Simulation summary

HSE06 predicts that rhombohedral B3N6NaPbSr3 (#166) has a shear sound speed (polycrystalline) of 3.005 km s⁻¹ and a Debye temperature from elastic constants of 400.6 K.
r2SCAN predicts that In2GaBNP3 (P1) has a shear sound speed (polycrystalline) of 3.473 km s⁻¹ and a Debye temperature from elastic constants of 442.3 K.
MACE-MPA-0 (machine-learned potential) gives orthorhombic AsC4SbSn2Zr8 (#44) a shear sound speed (polycrystalline) of 3.475 km s⁻¹ and a Debye temperature from elastic constants of 443.4 K.
PBEsol predicts that tetragonal Ca2CuFeO3Se (#129) has a shear sound speed (polycrystalline) of 3.040 km s⁻¹ and a Debye temperature from elastic constants of 422.6 K.
PET-MAD-S 1.6 (machine-learned potential) gives orthorhombic Re6SiTa4V (#38) a shear sound speed (polycrystalline) of 2.478 km s⁻¹ and a Debye temperature from elastic constants of 331.1 K.
MACE-MPA-0 (machine-learned potential) gives rhombohedral Ir3RuS8 (#148) a shear sound speed (polycrystalline) of 3.888 km s⁻¹ and a Debye temperature from elastic constants of 515.0 K.
PET-OMat-S (machine-learned potential) predicts that monoclinic C4HfNbTaW (#8) has a shear sound speed (polycrystalline) of 3.726 km s⁻¹ and a Debye temperature from elastic constants of 547.8 K.
PET-OMAD-S (machine-learned potential) predicts that rhombohedral Si2Sn2Ti6Zr (#160) has a shear sound speed (polycrystalline) of 2.845 km s⁻¹ and a Debye temperature from elastic constants of 368.1 K.
PET-OMat-S (machine-learned potential) predicts that triclinic CrFe4MnPd4Pt2 (#2) has a shear sound speed (polycrystalline) of 2.548 km s⁻¹ and a Debye temperature from elastic constants of 349.0 K.
SevenNet-0 (machine-learned potential) predicts that tetragonal CoMoRu5Ta (#107) has a shear sound speed (polycrystalline) of 1.719 km s⁻¹ and a Debye temperature from elastic constants of 239.6 K.
PET-OMat-S (machine-learned potential) predicts that MgBe2Hg9S6Te6 (Cm) has a shear sound speed (polycrystalline) of 1.518 km s⁻¹ and a Debye temperature from elastic constants of 165.0 K.
PET-OMat-S (machine-learned potential) predicts that orthorhombic Cd4InMnRh6 (#38) has a shear sound speed (polycrystalline) of 2.187 km s⁻¹ and a Debye temperature from elastic constants of 287.9 K.